Simulation summary

We ran r2SCAN meta-GGA on Sc4CoCu2 [Cmmm] and found that its mean Bader charge (Sc) is 1.39 e, its mean Bader charge (Co) is -1.93 e and its mean Bader charge (Cu) is -1.81 e.

We ran r2SCAN+rVV10 on CsRb2SrBr5 [Immm] and found that its distance to the next valence band is 0.00 eV.

When PdGaGe [F-43m] is calculated with r2SCAN meta-GGA, the interband ε2 (0.5 eV) is 24, the interband ε2 (0.75 eV) is 14, the interband ε2 (1 eV) is 13, the interband ε2 (1.25 eV) is 15, the interband ε2 (1.5 eV) is 15 and the interband ε2 (2 eV) is 19.

We ran r2SCAN meta-GGA on CuCoSe6 [P-1] and found that its permittivity at 633 nm (ε1) is 9.1 and its permittivity at 633 nm (ε2) is 13.

We ran r2SCAN meta-GGA on Y3Ru2Ge [P4/mmm] and found that its nearest neighbours (Y–Ru) is 2.93 Å and its nearest neighbours (Y–Ge) is 3.05 Å.

We ran r2SCAN meta-GGA on Ba3HfRu2O9 [P63/mmc] and found that its electrons per atom (filled shells, Ba 5p) is 5.9, its band centre from the Fermi level (filled shells, Ba 5p) is -12.30 eV, its electrons per atom (filled shells, Hf 5d) is 1.8, its band centre from the Fermi level (filled shells, Hf 5d) is -4.56 eV, its electrons per atom (filled shells, Ru 4d) is 5.9 and its band centre from the Fermi level (filled shells, Ru 4d) is -3.85 eV.

We ran HSE06 hybrid DFT on ErAgS2 [I41md] (remark: 4f levels left out) and found that its calculated band gap is 1.9 eV.

When Sr2ZnMoO6 [P21/c] is calculated with r2SCAN meta-GGA, the elastic constant (C44) is 75.3 GPa, the elastic constant (C55) is 80.3 GPa, the elastic constant (C66) is 39.7 GPa, the elastic constant (C15) is -2.9 GPa, the elastic constant (C25) is 0.1 GPa and the elastic constant (C35) is 1.2 GPa.

We ran r2SCAN meta-GGA on In8SnBi2 [Immm] and found that its nearest neighbours (In–In) is 3.08 Å, its nearest neighbours (In–Sn) is 3.11 Å and its nearest neighbours (In–Bi) is 3.16 Å.

We ran r2SCAN+rVV10 shifted to the HSE06 gap on KNa2YBr6 [R3] and found that its onset of direct absorption at 1 per μm is 5.82 eV, its calculated onset above band gap is 0.03 eV, its onset of direct absorption at 10 per μm is 5.84 eV, its direct absorption at 589 nm is 0.00 per μm and its efficiency of an ideal solar cell 0.5 μm thick by direct absorption is 0.0 %.

We ran r2SCAN meta-GGA on HfO2 [P21212] and found that its mean Bader charge (Hf) is 2.73 e and its mean Bader charge (O) is -1.36 e.

We ran r2SCAN meta-GGA on Li4Pu3ZrSe8 [R-3m] and found that its magnetic moment is 1.0 μB/atom.

When KOsF8 [P4/nmm] is calculated with HSE06 hybrid DFT, the calculated band gap is 2.9 eV.

When Li2TlCoO4 [I-42m] is calculated with HSE06 hybrid DFT, the calculated least direct gap is 2.44 eV and the calculated band gap with spin-orbit coupling is 1.92 eV.

We ran r2SCAN meta-GGA on TaPd3Au4 [C2/m] and found that its mean Bader basin volume (Ta) is 13.2 Å³, its mean Bader basin volume (Pd) is 15.6 Å³ and its mean Bader basin volume (Au) is 17.6 Å³.

When MgGa2Cl8 [C2/c] is calculated with r2SCAN+rVV10, the electron mass (at 13° from c) is 0.43 m_e, the electron mass (along b) is 0.55 m_e and the electron mass (at 13° from the normal to the bc plane) is 0.90 m_e.

We ran r2SCAN+rVV10 on C16H12CdN2O8 [P2/c] and found that its elastic constant (C44) is 4.9 GPa, its elastic constant (C55) is 9.9 GPa, its elastic constant (C66) is 14.1 GPa, its elastic constant (C15) is 2.5 GPa, its elastic constant (C25) is 0.5 GPa and its elastic constant (C35) is -2.7 GPa.

We ran HSE06 hybrid DFT on Na3La2PaS6 [C2/m] and found that its calculated band gap is 0.0 eV.

We ran r2SCAN meta-GGA on Cu2AgSn4 [R-3m] and found that its nearest neighbours (Cu–Ag) is 2.68 Å and its nearest neighbours (Cu–Sn) is 2.68 Å.

We ran r2SCAN+rVV10 on KBi [P21/c] and found that its electrons per atom (filled shells, K 3p) is 6.0, its band centre from the valence band top (filled shells, K 3p) is -14.90 eV, its electrons per atom (filled shells, Bi 6s) is 1.8, its band centre from the valence band top (filled shells, Bi 6s) is -10.29 eV, its electrons per atom (filled shells, Bi 6p) is 3.8 and its band centre from the valence band top (filled shells, Bi 6p) is -1.67 eV.

We ran r2SCAN+rVV10 on NdHoCl3 [C2/m] and found that its electron effective mass is 1.80 m_e.

When CaBeCl4 [I41/amd] is calculated with r2SCAN meta-GGA, the r2SCAN gap without the coupling is 6.45 eV.

We ran r2SCAN+rVV10 on C2F4 [P21/c] and found that its electron density of states mass is 1.7 m_e, its effective density of conduction states at 300 K is 5.7e+19 per cm³, its distance to the next conduction band is 0.35 eV, its hole mass is 5.4 m_e, its hole density of states mass is 7.3 m_e and its effective density of valence states at 300 K is 5e+20 per cm³.

We ran r2SCAN meta-GGA on Ca6In2ON [Fm-3m] and found that its interband ε2 (3 eV) is 7.1 and its interband ε2 (5 eV) is 4.0.